{"compound": "LaIrPtAl5", "space_group": "Imm2", "method": "DFT-r2SCAN", "remark": "metallic, and in good metals electrons carry most of the heat", "bulk over shear modulus": 1.83, "longitudinal sound speed [km/s]": 4.93, "transverse sound speed [km/s]": 2.77, "mean sound speed [km/s]": 3.08, "Debye temperature [K]": 346, "minimum lattice thermal conductivity [W/(m K)]": 0.83}
{"compound": "NiAuO2", "space_group": "R-3m", "method": "r2SCAN+U", "remark": "metallic, and in good metals electrons carry most of the heat", "bulk over shear modulus": 3.38, "longitudinal sound speed [km/s]": 4.79, "transverse sound speed [km/s]": 2.21, "mean sound speed [km/s]": 2.49, "Debye temperature [K]": 328, "minimum lattice thermal conductivity [W/(m K)]": 1.0}
{"compound": "CoNi8Cu2", "space_group": "C2/m", "method": "DFT-r2SCAN", "remark": "metallic, and in good metals electrons carry most of the heat", "bulk over shear modulus": 2.23, "longitudinal sound speed [km/s]": 5.98, "transverse sound speed [km/s]": 3.17, "mean sound speed [km/s]": 3.54, "Debye temperature [K]": 478, "minimum lattice thermal conductivity [W/(m K)]": 1.4}
{"compound": "MgCu4Ga", "space_group": "F-43m", "method": "DFT-r2SCAN", "remark": "metallic, and in good metals electrons carry most of the heat", "bulk over shear modulus": 3.39, "longitudinal sound speed [km/s]": 4.78, "transverse sound speed [km/s]": 2.20, "mean sound speed [km/s]": 2.48, "Debye temperature [K]": 311, "minimum lattice thermal conductivity [W/(m K)]": 0.91}
{"compound": "CoPt3Te8", "space_group": "C2/m", "method": "r2SCAN+rVV10", "remark": "metallic, and in good metals electrons carry most of the heat", "bulk over shear modulus": 1.53, "longitudinal sound speed [km/s]": 3.28, "transverse sound speed [km/s]": 1.93, "mean sound speed [km/s]": 2.14, "Debye temperature [K]": 220, "minimum lattice thermal conductivity [W/(m K)]": 0.47}
{"compound": "LaYGa", "space_group": "Pnma", "method": "DFT-r2SCAN", "remark": "metallic, and in good metals electrons carry most of the heat", "bulk over shear modulus": 2.27, "longitudinal sound speed [km/s]": 3.77, "transverse sound speed [km/s]": 1.99, "mean sound speed [km/s]": 2.22, "Debye temperature [K]": 215, "minimum lattice thermal conductivity [W/(m K)]": 0.46}
{"compound": "Y3Mg3Rh2Zn", "space_group": "P-62m", "method": "DFT-r2SCAN", "remark": "metallic, and in good metals electrons carry most of the heat", "bulk over shear modulus": 2.76, "longitudinal sound speed [km/s]": 4.58, "transverse sound speed [km/s]": 2.26, "mean sound speed [km/s]": 2.54, "Debye temperature [K]": 274, "minimum lattice thermal conductivity [W/(m K)]": 0.66}
{"compound": "C12H8CaN2O6", "space_group": "P21/c", "method": "r2SCAN+rVV10", "bulk over shear modulus": 2.84, "longitudinal sound speed [km/s]": 4.55, "transverse sound speed [km/s]": 2.23, "mean sound speed [km/s]": 2.50, "Debye temperature [K]": 349, "minimum lattice thermal conductivity [W/(m K)]": 1.1}
{"compound": "Ba2Co2As2N", "space_group": "P-1", "method": "DFT-r2SCAN", "remark": "metallic, and in good metals electrons carry most of the heat", "bulk over shear modulus": 1.72, "longitudinal sound speed [km/s]": 4.03, "transverse sound speed [km/s]": 2.31, "mean sound speed [km/s]": 2.56, "Debye temperature [K]": 275, "minimum lattice thermal conductivity [W/(m K)]": 0.63}
{"compound": "Ba3SbP", "space_group": "Cmmm", "method": "r2SCAN+rVV10", "bulk over shear modulus": 2.36, "longitudinal sound speed [km/s]": 3.17, "transverse sound speed [km/s]": 1.65, "mean sound speed [km/s]": 1.85, "Debye temperature [K]": 159, "minimum lattice thermal conductivity [W/(m K)]": 0.30}
{"compound": "CoZnIn", "space_group": "Pmmm", "method": "DFT-r2SCAN", "remark": "metallic, and in good metals electrons carry most of the heat", "bulk over shear modulus": 1.72, "longitudinal sound speed [km/s]": 4.62, "transverse sound speed [km/s]": 2.64, "mean sound speed [km/s]": 2.93, "Debye temperature [K]": 340, "minimum lattice thermal conductivity [W/(m K)]": 0.83}
{"compound": "Ba2Rh4InSn3", "space_group": "P-4m2", "method": "DFT-r2SCAN", "remark": "metallic, and in good metals electrons carry most of the heat", "bulk over shear modulus": 3.37, "longitudinal sound speed [km/s]": 3.90, "transverse sound speed [km/s]": 1.80, "mean sound speed [km/s]": 2.03, "Debye temperature [K]": 211, "minimum lattice thermal conductivity [W/(m K)]": 0.51}